Computed values

1. As₂BCs₃ (space group C2/c): r²SCAN+rVV10 dn_avg/dP 42.43 10⁻³ per GPa, maximum stress-optic constant C 38.11 per TPa, highest AO figure of merit for longitudinal acoustic waves 85.1 10⁻¹⁵ s³/kg, maximum n⁷p²/(ρv) for Brillouin scattering 1244.7 10⁻⁹ m² s/kg
2. BaLa₂Te₄ (space group P2/m): r²SCAN+rVV10 dn_avg/dP 39.38 10⁻³ per GPa, maximum stress-optic constant C 16.5 per TPa, highest AO figure of merit for longitudinal acoustic waves 54.97 10⁻¹⁵ s³/kg, maximum n⁷p²/(ρv) for Brillouin scattering 1195 10⁻⁹ m² s/kg
3. RaHgO2 (space group R-3m): r²SCAN+rVV10 dn_avg/dP 13.58 10⁻³ per GPa, highest AO figure of merit for longitudinal acoustic waves 10.41 10⁻¹⁵ s³/kg, maximum n⁷p²/(ρv) for Brillouin scattering 226.4 10⁻⁹ m² s/kg
4. O₆Si₂Ti (space group C2/c): r²SCAN+rVV10 dn_avg/dP 20.86 10⁻³ per GPa, maximum stress-optic constant C 19.5 per TPa, maximum n⁷p²/(ρv) for Brillouin scattering 324.7 10⁻⁹ m² s/kg
5. KMgP (space group P4/nmm): r²SCAN+rVV10 dn_avg/dP -3.37 10⁻³ per GPa, maximum stress-optic constant C 15.29 per TPa, highest AO figure of merit for longitudinal acoustic waves 6.05 10⁻¹⁵ s³/kg, maximum n⁷p²/(ρv) for Brillouin scattering 44.0 10⁻⁹ m² s/kg
6. ClNNa₂O₃ (space group P2/c): r²SCAN+rVV10 dn_avg/dP 11.70 10⁻³ per GPa, maximum stress-optic constant C 8.4 per TPa, highest AO figure of merit for longitudinal acoustic waves 4.52 10⁻¹⁵ s³/kg, maximum n⁷p²/(ρv) for Brillouin scattering 138.5 10⁻⁹ m² s/kg
7. AlInS₄Si (space group I222): r²SCAN+rVV10 dn_avg/dP 75.20 10⁻³ per GPa, maximum stress-optic constant C 34.9 per TPa, highest AO figure of merit for longitudinal acoustic waves 173.72 10⁻¹⁵ s³/kg, maximum n⁷p²/(ρv) for Brillouin scattering 2697.1 10⁻⁹ m² s/kg
8. V2O5 (space group Pnma): r²SCAN+rVV10 dn_avg/dP 29.16 10⁻³ per GPa, maximum stress-optic constant C 28.65 per TPa, highest AO figure of merit for longitudinal acoustic waves 57.3 10⁻¹⁵ s³/kg, maximum n⁷p²/(ρv) for Brillouin scattering 1601.4 10⁻⁹ m² s/kg
9. monoclinic Cu2SiS3 (space group Cc): r²SCAN+rVV10 dn_avg/dP 0.76 10⁻³ per GPa, maximum stress-optic constant C 35.66 per TPa, highest AO figure of merit for longitudinal acoustic waves 32.7 10⁻¹⁵ s³/kg, maximum n⁷p²/(ρv) for Brillouin scattering 549 10⁻⁹ m² s/kg
10. TeO₂ (tellurium dioxide) (space group P3₁21): r²SCAN+rVV10 dn_avg/dP 21.79 10⁻³ per GPa, maximum stress-optic constant C 6.19 per TPa, highest AO figure of merit for longitudinal acoustic waves 24.7 10⁻¹⁵ s³/kg, maximum n⁷p²/(ρv) for Brillouin scattering 431.9 10⁻⁹ m² s/kg
11. Ba₂ClP (space group R3̄m): r²SCAN dn_avg/dP 33.06 10⁻³ per GPa, maximum stress-optic constant C 16.52 per TPa, highest AO figure of merit for longitudinal acoustic waves 70.06 10⁻¹⁵ s³/kg, maximum n⁷p²/(ρv) for Brillouin scattering 1138.8 10⁻⁹ m² s/kg
12. IPSr₂ (space group R3̄m): r²SCAN+rVV10 dn_avg/dP 22.66 10⁻³ per GPa, maximum stress-optic constant C 7.33 per TPa, highest AO figure of merit for longitudinal acoustic waves 17.6 10⁻¹⁵ s³/kg